DFT results

compound; symmetry; method; remark; excess enthalpy over a mechanical mixture of P2/m Mg₂HfZrSb₄ and P2/m Sr₂HfZrSb₄ [meV/atom]
SrMgHfZrSb4; P-1; HSE06; doubtful: it includes the strain energy of another functional's geometry; 29.52